First-principles data

* Sr2Ti2O5 [P4/mmm], (001) surface: r2SCAN meta-GGA surface energy 1.12 J/m2